Computed values

Task: estimate the r2SCAN-D4//ωB97X-D3(BJ) result for the gas-phase dissociative ionization e⁻ + Ir(NH2)2 → Ir(NH2)⁺ + NH2 + 2 e⁻ (remark: not checked against measurements).
Answer: thermodynamic threshold energy at 0 K 11.74 eV